{"compound": "solid Os(C5H4Br)(C5H5) (C5H4Br has SMILES Brc1ccc[cH-]1)", "system": "molecular crystal, space group P21/m, 2 formula units per primitive cell, hypothetical packing copied from the Ru analogue", "method": "rev-vdW-DF2", "mean Os-C bond length [Å]": 2.200, "shortest non-bonded Br...H distance between molecules [Å]": 2.92, "shortest non-bonded Br...C distance between molecules [Å]": 3.49, "shortest non-bonded C...H distance between molecules [Å]": 2.85, "shortest non-bonded Os...C distance between molecules [Å]": 4.16}